We ran DFT-r2SCAN on the sodium silver chloride NaAgCl2 (space group P4/mmm) ((3,3) superlattice) and found that its electron effective mass is 0.44 electron masses.
When the bismuth scandium aluminum oxide Bi2ScAlO6 (space group R3) ((1,1) superlattice) is calculated with LAK, the electron effective mass is 0.55 electron masses.
We ran PW91 on Al4SbAs3 (space group P3m1) and found that its electron effective mass is 0.14 electron masses.
When TiNiSi (space group F-43m) is calculated with DFT-PBE, the electron effective mass is 0.93 electron masses.